First-principles data

Zn2SeTe (space group P3m1, trigonal) by DFT-PBEsol → calculated smallest direct gap 0.463 eV; vs measured: ZnSe0.5Te0.5 (alloy, F-43m): band gap 2.3 eV
TaScP2 (space group P6_3/mmc, hexagonal) by DFT-PBEsol → density of states within about 0.2 eV of the Fermi level 0.130 states/eV per atom